Calculated properties

r2SCAN+U run on cubic rubidium plutonium bromide Rb2PuBr6 (Fm-3m) finished: occupied Br 4p band centre relative to the VBM = -1.29 eV
HSE06 run on monoclinic (C6H8N4)Cl2 (C2/m) finished: calculated Eg = 3.64 eV
r²SCAN run on tetragonal HfTi2Al5 intermetallic (I4/mmm) finished: formation enthalpy = -0.46 eV atom⁻¹
r²SCAN run on monoclinic silver cadmium gallium fluoride Ag2CdGaF8 (P2/m) finished: VBM offset between the two spin channels = 0.37 eV, energy separation between the spin-up and spin-down conduction band minima = 2.09 eV
r2SCAN+rVV10 run on orthorhombic La2In3Bi3 intermetallic (Pmmm) finished: La 5d electron count per atom (filled states) = 2.3, occupied La 5d band centre relative to EF = -2.66 eV, La 4f electron count per atom (filled states) = 0.2, occupied La 4f band centre relative to EF = -1.22 eV, In 5s electron count per atom (filled states) = 1.3, occupied In 5s band centre relative to EF = -5.11 eV
r2SCAN+rVV10 run on Ca3Ni (Cmcm) finished: bare Drude plasma energy = 2.64 eV, minimum Drude plasma frequency over polarization directions = 2.15 eV, first (lowest) plasmon energy = 5.05 eV, localized surface plasmon resonance quality factor −ε1/ε2 at 633 nm = 0.82, solar absorptance of an opaque sample = 34 %, visible light transmittance of a 10 nm film = 42 %
r²SCAN run on Y2C3 (I-43d) finished: localized surface plasmon resonance quality factor −ε1/ε2 at 633 nm = 0.97, solar absorptance of an opaque sample = 42 %, visible light transmittance of a 10 nm film = 48 %, mean ε2 over 800–2500 nm (interband only, no Drude term) = 41
r²SCAN run on tetragonal MnPd4Au4 intermetallic (I4/mmm) finished: principal EFG component Vzz at the Mn site = -0.41 ×10²¹ V/m², electric field gradient asymmetry η at the manganese nucleus = 0.00, Mn quadrupolar coupling magnitude = 3.27 MHz, Mn NQR frequency ν_NQR (highest line) = 0.982 MHz, principal EFG component Vzz at the Pd site = -2.36 ×10²¹ V/m², electric field gradient asymmetry η at the palladium nucleus = 0.19
r²SCAN run on LiInSi2O6 (C2/c) finished: C46 = -1.5 GPa
r²SCAN run on orthorhombic tantalum nickel boride TaNiB3 (Cmcm) finished: C11 = 483 GPa, C12 = 169 GPa, C13 = 172 GPa, C22 = 604 GPa, C23 = 132 GPa, C33 = 618 GPa
r²SCAN run on orthorhombic tantalum germanide TaGe (Immm) finished: Ge quadrupolar coupling magnitude = 39.6 MHz, Ge NQR frequency ν_NQR (highest line) = 6.08 MHz
r²SCAN run on tetragonal yttrium platinum phosphide Y2Pt4P3 (I-4m2) finished: formation enthalpy = -1.19 eV atom⁻¹
r²SCAN run on cubic YRu2 intermetallic (Fd-3m) finished: 4d-projected local density of states at the Fermi level per eV per yttrium atom = 0.23, 4d-projected local density of states at the Fermi level per eV per ruthenium atom = 1.11
r²SCAN run on CoZn4 (I4/m) finished: d ln μ/d ln V of the magnetic moment μ = 1.23, bulk modulus under hydrostatic loading = 119 GPa
r²SCAN run on monoclinic barium platinum oxide Ba3Pt2O7 (Cc) finished: mean Bader charge on barium atoms = 1.59 e, mean Bader charge on platinum atoms = 1.37 e, mean Bader charge on oxygen atoms = -1.07 e
r²SCAN run on Ti4ZnC2S (P-6m2) finished: interband ε2 at 0.5 eV = 47, interband ε2 at 0.75 eV = 41, interband ε2 at 1 eV = 34, interband ε2 at 1.25 eV = 25, interband ε2 at 1.5 eV = 18, interband ε2 at 2 eV = 15
r²SCAN run on NbPt6Sn (P4/mmm) finished: bandgap calculated with spin–orbit coupling (SOC) = 0.00 eV
r²SCAN run on Ca2IrGa6 (C2/m) finished: interband ε2 at 0.5 eV = 36, interband ε2 at 0.75 eV = 32, interband ε2 at 1 eV = 39, interband ε2 at 1.25 eV = 40, interband ε2 at 1.5 eV = 33, interband ε2 at 2 eV = 28
r²SCAN run on tetragonal Ca2Zn intermetallic (I4/mcm) finished: interband ε2 at 3 eV = 1.5, interband ε2 at 5 eV = 3.5
r2SCAN+rVV10 run on tetragonal Br5 Cs2 Hf1 I1 (I4mm) finished: average Bader volume per Cs atom = 38.0 Å^3, average Bader volume per Hf atom = 12.6 Å^3, average Bader volume per I atom = 45.5 Å^3, average Bader volume per Br atom = 38.5 Å^3
r²SCAN run on Ba2Zn5Ga3 (P-4m2) finished: abs. cross section per particle volume (small sphere in water, 400–700 nm) = 17 μm²/μm³, abs. cross section per particle volume (small sphere in water, 700–1350 nm) = 5.7 μm²/μm³
r2SCAN+rVV10 run on monoclinic silver indium telluride Ag2InTe3 (Cc) finished: ρλ along the worst axis = 44.0 ×10⁻¹⁶ Ω m²
r²SCAN run on Sr2Rh4Sn3 (Cmce) finished: ρλ along the worst axis = 30.2 ×10⁻¹⁶ Ω m²
r²SCAN run on rhombohedral calcium iridium germanide Ca2Ir3Ge (R-3m) finished: interband ε2 at 0.5 eV = 66, interband ε2 at 0.75 eV = 74, interband ε2 at 1 eV = 44, interband ε2 at 1.25 eV = 45, interband ε2 at 1.5 eV = 37, interband ε2 at 2 eV = 25
r²SCAN run on tetragonal CaAgGa2Al intermetallic (I-4m2) finished: principal EFG component Vzz at the Ga site = 2.53 ×10²¹ V/m², electric field gradient asymmetry η at the gallium nucleus = 0.56, Ga quadrupolar coupling magnitude = 10.5 MHz, Ga NQR frequency ν_NQR (highest line) = 5.50 MHz, principal EFG component Vzz at the Al site = -1.03 ×10²¹ V/m², electric field gradient asymmetry η at the aluminum nucleus = 0.00
r²SCAN run on cubic Pa7Tl intermetallic (Fm-3m) finished: dNN(Pa–Pa) = 3.27 angstrom, shortest Pa–Tl distance = 3.27 angstrom
r2SCAN+U run on orthorhombic F5 Fe3 O1 (Cmmm) finished: C11 = 202 GPa, C12 = 39.1 GPa, C13 = 106 GPa, C22 = 237 GPa, C23 = 93.4 GPa, C33 = 194 GPa
r²SCAN run on orthorhombic Ca2Au2Zn intermetallic (Immm) finished: 3d-projected local density of states at the Fermi level per eV per calcium atom = 0.36, 5d-projected local density of states at the Fermi level per eV per gold atom = 0.049, 3d-projected local density of states at the Fermi level per eV per zinc atom = 0.005
r²SCAN run on ZrRhPdGa (F-43m) finished: interband ε2 at 0.5 eV = 65, interband ε2 at 0.75 eV = 37, interband ε2 at 1 eV = 36, interband ε2 at 1.25 eV = 18, interband ε2 at 1.5 eV = 9.5, interband ε2 at 2 eV = 11
r2SCAN+U run on orthorhombic copper cobalt gallium oxide CuCoGaO4 (Imma) finished: calculated direct gap Eg^dir = 0.59 eV
r²SCAN run on rhombohedral lithium zinc fluoride LiZnF3 (R3c) finished: Zn 3d electron count per atom (filled states) = 10, occupied Zn 3d band centre relative to the VBM = -2.88 eV, F 2p electron count per atom (filled states) = 5.8, occupied F 2p band centre relative to the VBM = -2.61 eV
r²SCAN run on hexagonal calcium platinum gold boride CaPt3AuB (P6/mmm) finished: Fermi-level DOS including spin-orbit effects = 0.26 per eV per atom